Computed values

* HfZr3O8 in Pm, -2.4% biaxial strain in the (001) plane: DFT (PBEsol) longest Zr–neighbour distance in the first coordination sphere 2.197 Å, out-of-plane strain ε_⊥ for the (001) orientation 2.156 %
* wurtzite AlSb in P6₃mc, +2% biaxial strain in the (10-10) plane, other dimensions held: DFT (PBE) mean distance to the closest neighbouring atom 2.719 Å, minimum distance from Al to its nearest neighbors 2.719 Å, longest Al–neighbour distance in the first coordination sphere 2.752 Å
* AlCu₂Ag₂ in I4mm, -0.8% biaxial strain in the (001) plane: DFT (PBEsol) density of states N(E) averaged over approximately E_F ± 0.2 eV 0.261 states/eV per atom, strain energy 0.070 meV atom⁻¹, average in-plane stress (σ_xx + σ_yy)/2 (tensile > 0) -0.215 GPa
* ScYSi₂O₇ in C2: PET-MAD-S 1.6+D3(BJ) (machine-learned potential) V/N 12.1 Å3/atom
* HfPtS4 in P2/m, +1.5% uniaxial strain along [100]: optB88-vdW reciprocal of the direction-averaged inverse hole effective mass 0.602 mₑ
* spinel CdAl2O4 in Fd-3m: WC calculated bandgap 2.72 eV
* ordered Sn₁.₅Ge₁.₅N₄ in P6̄: PBE+D3(BJ) (remark: doubtful) reciprocal of the direction-averaged inverse hole effective mass 2.539 mₑ
* TaNb3As2P2 in Cm, +2.25% biaxial strain in the (010) plane: DFT (PBEsol) V/N 16.7 Å3/atom
* ScNaF₄ in Cmmm, at 1 GPa: DFT (PBEsol) bulk modulus 54 GPa
* SnPdCu in I4/mmm: DFT (PBE) lowest Γ-point phonon frequency excluding acoustic modes (imaginary reported as negative) 73.28 1/cm
* NiAl3 in R-3m, -1.5% biaxial strain in the (0001) plane: DFT (PBEsol) unit-cell parameter a 2.774 Å, lattice parameter c 25.07 Å, ρ 4.163 g cm⁻³, mean distance to the closest neighbouring atom 2.527 Å, minimum distance from Al to its nearest neighbors 2.444 Å, longest Al–neighbour distance in the first coordination sphere 2.829 Å; vs lab value: unstrained NiAl3 (ε, Pnma): density 3.95 g/cm³
* Al₃GaEu in I4̄m2, +2% biaxial strain in the (001) plane, other dimensions held: LAK maximum site-projected spin moment 6.419 μB
* Pd₂PtFe in F4̄3m, on the lattice of FePtNi2: DFT (PBEsol) magnetic moment 0.85 Bohr magnetons per atom
* Mg₂Li in P6₃/mmc: MEAM (force field) bulk modulus 25 GPa
* ordered Hf₀.₅Zr₀.₅NbO₄ in Pmm2: PET-OMat-S (machine-learned potential) V/N 11.2 Å3/atom
* NiCo₂Fe₃ in P4/mmm, -1.2% biaxial strain in the (001) plane: DFT (PBEsol) magnetic moment 2.05 Bohr magnetons per atom